Calculated properties

Compound, Symmetry, Case, Functional, Result
Ac₃Se₂Sn, "P3̄m1, No. 164", -, r2SCAN+rVV10, "middle principal plasma frequency normalised by the highest 1; planar-surface αs 64 %; T_vis (daylight, 10 nm thick film) 54 %; localized surface plasmon resonance quality factor −ε1/ε2 at 633 nm 0.00; optical reflectance for 633 nm light 27 %; polarised reflectance contrast ΔR at 633 nm 2 points"
Ag2HgSiSe2S2, Pmn21, (110) surface, r2SCAN+rVV10, surface formation energy 0.29 J m⁻²